According to RPA, on RPBE's structures, the (001) surface of nickel antimonide Ni3Sb [Pmmn, orthorhombic] (sites: 1) has an adsorption energy ΔE_ads of F at the random-phase approximation (RPA) level of 0.43 eV.